Computed values

monoclinic Ca2Ir2GaAl [C2/c], Ag dopant on an Ir site, on 1 of 8 sublattice sites by HSEsol → N(E) within ~0.4 eV of EF 0.363 states/eV per atom
tetragonal Nb5Te4 [I4/m], Al dopant on a Nb site (7-fold site), 6.67% Al-doped by HSE06 hybrid DFT (remark: doubtful: the cells may differ in a second way, such as a distortion that only some of them made, so their differences needn't come from the stated change) → N(E) within ~0.4 eV of EF 0.352 states/eV per atom